crystal  space group  functional  bulk modulus B [GPa]  experiment
NbIr  #123  vdW-DF2  216  bulk modulus 301 GPa (CuAu type)
gillespite I (BaFeSi4O10)  -  revPBE, Reuss's bound, as under hydrostatic pressure  71  bulk modulus 62 GPa (gillespite I (tetragonal), single crystal, isothermal, static compression)
Fe2SiO4  #62  r2SCANh  144  bulk modulus 134 GPa (fayalite)
pyrite FeS2  Pa-3  rev-vdW-DF2  163  bulk modulus 147.4 GPa (pyrite)